Calculated properties

optPBE-vdW gives Pb₅SrS₆ (space group C2/m, No. 12) (remark: doubtful) an electron effective mass m* of 0.24 m_e.

DFT-PBEsol predicts that Zr3ScV4Ge4 (space group I4mm) has a min. optical phonon freq. at Γ (imag. as negative) of 120.3 cm^-1.

DFT-PBEsol gives YAuP2 (space group I-4m2) (on the lattice of YNiP2) a bulk resistivity × MFP, basal plane of 20.79 10⁻¹⁶ Ω m² and a bulk resistivity × MFP, c direction of 28.86 10⁻¹⁶ Ω m².

DFT-r2SCAN predicts that BaZnO2 (space group P3121) (-2% uniaxial strain along [1-100]) has a min. optical phonon freq. at Γ (imag. as negative) of 75.62 cm^-1.

DFT-PBEsol predicts that GaCa₄P (space group P4/mmm, No. 123) has a B_0 of 37 GPa.

DFT-r2SCAN gives InRh₂Nb₂ (space group I4/mmm, No. 139) a unit-cell parameter a of 3.224 Å, a unit-cell parameter c of 16.22 Å, a ρ_calc of 9.978 g/cm³, a mean nearest-neighbour distance of 2.720 Å and a Nb–neighbour distance averaged over the 14 closest atoms of 2.961 Å.

DFT-r2SCAN predicts that SnCSi₆ (space group Cm, No. 8) has a mean atomic volume of 19 Å³/atom.

DFT-r2SCAN predicts that Mg₂Ge₄Te₃Se₃ (space group Cm, No. 8) has a formation energy per atom of -0.4 eV/atom.